Computed values

LaScIn2O6 (space group R-3, #148), +0.8% uniaxial deformation along [11-20]; r2SCAN meta-GGA (remark: without LO-TO splitting); top zone-centre optical mode 588 cm-1
Y2Ru2Zn (space group Immm, #71), +3.6% [010]/[100] shear strain; r2SCAN meta-GGA (remark: without LO-TO splitting); top zone-centre optical mode 211 cm-1